## amorphous-phase Ga2O3, Ga atom (bonded to 5 O; 2.39 Å from the defect) at an O vacancy (charge +2; the missing O was bonded to 3 Ga; nearest metals Ga at 2.1 Å, Ga at 2.4 Å, Ga at 3.0 Å, Ga at 3.2 Å and Ga at 3.5 Å)
HSE06 on r2SCAN geometries results
remark: such values missed their lab check; a learned potential made the glass; the structure isn't a minimum in HSE06; includes a lasting rearrangement of the glass
⁷¹Ga quadrupole coupling constant (C_Q): 21.2 MHz

## amorphous MoO3 with 4.1 OH/nm² (model of the native oxide on Mo), reaction O-H* + MoCl5 → O-MoCl4* + HCl at a full inhibitor layer of 3-hexyne (bound by hexyne + H* → C6H11*; 2.7 per nm²), 1.46 nm² cell, gas at 10 Pa
transition-state theory on r2SCAN+rVV10 results
remark: not checked against measurements; a higher saddle may lie on the way; from a constrained structure, not a true saddle; one patch of a glass that a learned potential made; the products lie above the transition state; with estimated vibrations
Arrhenius activation energy referenced to the adsorbed state at 400 °C: 0.81 eV
log10 of the pre-exponential factor for the reaction from the adsorbed state in s⁻¹ at 400 °C: 14.2
decadic logarithm of the rate coefficient in s⁻¹ for reaction out of the adsorbed state at 400 °C: 8.1
log10 of the reaction probability at 400 °C: -4.4

## a-HfO2 with a surface OH coverage of 6.7 per nm², H2 adsorbed on a full inhibitor layer of trimethoxy(propyl)silane (bound by Si(nPr)(OMe)3 + H* → SiC5H13O2* + CH4O; 2.5 per nm²), 1.19 nm² cell
transition-state theory on ωB97M-V//r2SCAN+rVV10 results
remark: r2SCAN+rVV10 missed its lab check on layers' densities and losses; one patch of a glass that a learned potential made; the reference surface relaxed to a lower form
log10 of the first-order rate constant for molecular desorption in s⁻¹ at 150 °C: 11.9
log10 of the first-order rate constant for molecular desorption in s⁻¹ at 250 °C: 11.9
log10 of the first-order rate constant for molecular desorption in s⁻¹ at 350 °C: 11.8
log10 of the first-order rate constant for molecular desorption in s⁻¹ at 450 °C: 11.7

## surface reaction CHCHCHCHCC(ads) + O(ads) → CCHCHCHCC(ads) + OH(ads) on Cu(111)
rev-vdW-DF2 results
remark: this method missed its lab check
reaction barrier referenced to the separately adsorbed reactants: 0.85 eV

## AlN(0001), with NH2 on three in four of the top Al atoms and NH3 on the rest, reaction NH2* + AcOH → OAc* + NH3 (AcOH = acetic acid), 1.00 nm² cell, gas at 10 Pa
transition-state theory on rev-vdW-DF2//r2SCAN+rVV10 results
remark: this method missed its lab check on sticking probabilities; a lower path may exist; the polar slab has an unscreened field; with estimated vibrations
decadic logarithm of the rate coefficient in s⁻¹ for reaction out of the adsorbed state at 250 °C: -15.5

## CH2CHCHC adsorbed on W(110)
r2SCAN+rVV10//rev-vdW-DF2 results
remark: the same calculation in rev-vdW-DF2 missed its lab check
formation energy relative to CH4(g) and H2(g): 2.41 eV

## single Al adatom on Al(111) with 25% of the surface-layer atoms replaced by Si
RPBE results
remark: the same calculation in r2SCAN+rVV10 missed its lab check on metal adatoms; the added element's arrangement is assumed
E_b of the adatom relative to the free atom (negative = bound): -2.683 eV

## SiIN(CH3)2* → SiN(CH3)2* + I* on the Si/Ti-terminated C54-TiSi2(131) surface (lattice parameters a < b < c)
harmonic transition-state theory on rev-vdW-DF2 results
remark: this method missed its lab check on barriers; a bond is so stretched that an adsorbate may be little more than its pieces; the barrier may be far too high, as the path may not begin at the reactant's lowest pose; the path may not begin at the reactant's pose; the saddle is mainly another motion than the bond's breaking
base-10 logarithm of the forward reaction rate constant in s⁻¹ at 200 °C: -0.4
base-10 logarithm of the forward reaction rate constant in s⁻¹ at 300 °C: 1.9
base-10 logarithm of the forward reaction rate constant in s⁻¹ at 400 °C: 3.4

## Re on Hf's site in free-standing monolayer 1T-HfSe2
rev-vdW-DF2 results
remark: such values missed their lab check
transition level ε(−/0) measured from the VBM: 0.42 eV
transition level ε(−/0) measured down from the CBM: 0.15 eV
vacuum-aligned ε(0/-1): -5.28 eV
transition level ε(2−/−) measured from the VBM: 0.79 eV
transition level ε(2−/−) measured down from the CBM: -0.22 eV
vacuum-aligned ε(-1/-2): -4.90 eV

## Ge:As (Fd-3m, [As] = 6.8×10²⁰ cm⁻³, 1.56% of Ge sites), periodic array of neutral dopants, at the undoped r2SCAN lattice, no spin-orbit coupling, conduction band edge taken at L
HSE06 on r2SCAN geometries results
remark: this method missed its lab check; the sampled k-points may miss some valleys
blue shift of the absorption edge of the undoped host at the same electron concentration in jellium: 0.438 eV
conductivity effective mass of the undoped host with an equal electron concentration in jellium: 0.166 m₀
unscreened ħω_p (undoped host, same electron count, jellium background): 2.38 eV

## the gas-phase reaction Al(N(CH3)2)2Br → AlH(N(CH3)2)Br + CH3NCH2
transition-state theory on CCSD(T)//PBE0-D3(BJ) with Lindemann falloff results
remark: the same calculation in ωB97M-V missed its lab check on main-group rates
log10 k (s⁻¹) at 300 °C in 100 Pa N2: -2.8

## wurtzite GaN alloyed with Gd at 33.3% of the cation sites, (0001) film at -3% biaxial strain, one quasi-random Ga32Gd16N48 cell
r2SCAN results
remark: not checked against measurements
ε_⊥^S (static, E ⊥ c): 12.11
ε_33^S (static): 13.72